First-principles data

| crystal | system | functional | result |
|---|---|---|---|
| aqueous Si(CH3)(NH2)2-NHSiH3 | before any attack on the bond shown by the dash | ωB97M-V/SMD//B3LYP-D4 | Si-N Wiberg bond order (bond to the leaving group) 0.75; intrinsic atomic orbital charge on the central Si 1.68 e; intrinsic atomic orbital charge on the leaving N -1.20 e; HOMO energy -9.227 eV; LUMO energy (may be a diffuse state) 0.889 eV |
| second transition state in the aqueous cleavage of the Si-N bond of SiH(OH)2-NHSiH3 (a cluster model of silicon nitride) by HF with H3O⁺ | 3 further explicit waters, etchant at 1 mol/L, its parts already together, associative path; at this point: Si-N breaks | ωB97M-V/SMD//B3LYP-D4 | Si-N Wiberg bond order (bond to the leaving group) 0.05; intrinsic atomic orbital charge on the central Si 1.73 e; intrinsic atomic orbital charge on the leaving N -1.02 e |
| fifth intermediate in the aqueous cleavage of the Si-N bond of Si(NH2)3-NHSiH3 (a cluster model of silicon nitride) by water (helped by H2SO4) | 3 further explicit waters, etchant at 1 mol/L, its parts already together, associative path; at this point: adduct | ωB97M-V/SMD//B3LYP-D4 | Si-N Wiberg bond order (bond to the leaving group) 0.68; intrinsic atomic orbital charge on the central Si 1.73 e; intrinsic atomic orbital charge on the leaving N -1.19 e |
| second transition state of the Si-N bond-breaking wet-etch reaction of SiF3-NH2 (SiN_x cluster model) with aqueous OH⁻ | 3 further explicit waters, etchant at 1 mol/L, associative path; at this point: 2 H transfers | ωB97M-V/SMD//B3LYP-D4 | Si-N Wiberg bond order (bond to the leaving group) 0.85; intrinsic atomic orbital charge on the central Si 1.97 e; intrinsic atomic orbital charge on the leaving N -1.06 e |
| the first transition state in the aqueous cleavage of the Si-N bond of SiH-NH at a corner of the cage Si4(NH)6, whose other corners bear H (a cluster model of silicon nitride) by HF | 3 further explicit waters, etchant at 1 mol/L, associative path; at this point: Si-F forms | ωB97M-V/SMD//B3LYP-D4 | Si-N Wiberg bond order (bond to the leaving group) 0.52; intrinsic atomic orbital charge on the central Si 1.47 e; intrinsic atomic orbital charge on the leaving N -0.95 e; Si-F Wiberg bond order (forming bond) 0.19 |
| first intermediate in the aqueous cleavage of the Si-N bond of Si(NHSiH3)(NH2)2-NH2 (a cluster model of silicon nitride) by water | 3 further explicit waters, in pure water, associative path; at this point: adduct | ωB97M-V/SMD//B3LYP-D4 | Si-N Wiberg bond order (bond to the leaving group) 0.73; intrinsic atomic orbital charge on the central Si 1.72 e; intrinsic atomic orbital charge on the leaving N -1.00 e; Si-O Wiberg bond order (new bond) 0.56 |
| second activated complex formed as water breaks the Si–N bond of Si(NH2)2(OH)-NH2 (a cluster mimicking silicon nitride) with the help of H3PO4 in an aqueous medium | 3 further explicit waters, etchant at 1 mol/L, associative path; at this point: 2 H transfers | ωB97M-V/SMD//B3LYP-D4 | Si-N Wiberg bond order (bond to the leaving group) 0.47; intrinsic atomic orbital charge on the central Si 1.78 e; intrinsic atomic orbital charge on the leaving N -0.77 e |
| second intermediate in the aqueous cleavage of the Si-N bond of Si(OH)3-NHSiH3 (a cluster model of silicon nitride) by F⁻ | 1 further explicit water, etchant at 1 mol/L, associative path; at this point: adduct | ωB97M-V/SMD//B3LYP-D4 | Si-N Wiberg bond order (bond to the leaving group) 0.40; intrinsic atomic orbital charge on the central Si 1.89 e; intrinsic atomic orbital charge on the leaving N -0.98 e; Si-F Wiberg bond order (new bond) 0.50 |
| seventh transition state in the aqueous cleavage of the Si-N bond of Si(NH2)2(OH)-N(SiH3)2 (a cluster model of silicon nitride) by water (helped by H3PO4) | 3 further explicit waters, etchant at 1 mol/L, associative path; at this point: H transfer | ωB97M-V/SMD//B3LYP-D4 | Si-N Wiberg bond order (bond to the leaving group) 0.56; intrinsic atomic orbital charge on the central Si 1.74 e; intrinsic atomic orbital charge on the leaving N -1.28 e |
| sixth transition state in the aqueous cleavage of the Si-N bond of Si(NH2)3-N(SiH3)2 (a cluster model of silicon nitride) by H3PO4 | 3 further explicit waters, etchant at 1 mol/L, associative path; at this point: Si-N breaks | ωB97M-V/SMD//B3LYP-D4 | Si-N Wiberg bond order (bond to the leaving group) 0.16; intrinsic atomic orbital charge on the central Si 1.78 e; intrinsic atomic orbital charge on the leaving N -1.15 e |
| fourth intermediate in the aqueous cleavage of the Si-N bond of Si(OH)3-N(SiH3)2 (a cluster model of silicon nitride) by HF with H3PO4 | 3 further explicit waters, etchant at 1 mol/L, its parts already together, associative path; at this point: adduct | ωB97M-V/SMD//B3LYP-D4 | Si-N Wiberg bond order (bond to the leaving group) 0.37; intrinsic atomic orbital charge on the central Si 1.90 e; intrinsic atomic orbital charge on the leaving N -1.10 e; Si-F Wiberg bond order (new bond) 0.54 |
| second intermediate in the aqueous cleavage of the Si-N bond of Si(OH)3-NHBH2 (a cluster model of SiBN) by HF with H3O⁺ | 3 further explicit waters, etchant at 1 mol/L, its parts already together, associative path; at this point: adduct | ωB97M-V/SMD//B3LYP-D4 | Si-N Wiberg bond order (bond to the leaving group) 0.46; intrinsic atomic orbital charge on the central Si 1.94 e; intrinsic atomic orbital charge on the leaving N -0.85 e; Si-F Wiberg bond order (new bond) 0.53 |
| second activated complex formed as water breaks the Si–N bond of Si(OH)3-NHSiH3 (a cluster mimicking silicon nitride) with the help of H3PO4 in an aqueous medium | 3 further explicit waters, etchant at 1 mol/L, associative path; at this point: H transfer | ωB97M-V/SMD//B3LYP-D4 | Si-N Wiberg bond order (bond to the leaving group) 0.40; intrinsic atomic orbital charge on the central Si 1.85 e; intrinsic atomic orbital charge on the leaving N -0.94 e |
| sixth transition state in the aqueous cleavage of the Si-N bond of Si(NH2)2F-NH2 (a cluster model of silicon nitride) by H3PO4 | 3 further explicit waters, etchant at 1 mol/L, associative path; at this point: Si-N breaks | ωB97M-V/SMD//B3LYP-D4 | Si-N Wiberg bond order (bond to the leaving group) 0.07; intrinsic atomic orbital charge on the central Si 1.90 e; intrinsic atomic orbital charge on the leaving N -0.86 e |
| fourth transition state in the aqueous cleavage of the Si-N bond of Si(NH2)F2-NH2 (a cluster model of silicon nitride) by water | 3 further explicit waters, in pure water, associative path; at this point: Si-N breaks | ωB97M-V/SMD//B3LYP-D4 | Si-N Wiberg bond order (bond to the leaving group) 0.04; intrinsic atomic orbital charge on the central Si 2.01 e; intrinsic atomic orbital charge on the leaving N -0.87 e |
| fourth transition state in the aqueous cleavage of the Si-N bond of Si(NH2)F2-N(SiH3)2 (a cluster model of silicon nitride) by water | 3 further explicit waters, in pure water, associative path; at this point: 3 H transfers | ωB97M-V/SMD//B3LYP-D4 | Si-N Wiberg bond order (bond to the leaving group) 0.53; intrinsic atomic orbital charge on the central Si 1.85 e; intrinsic atomic orbital charge on the leaving N -1.27 e |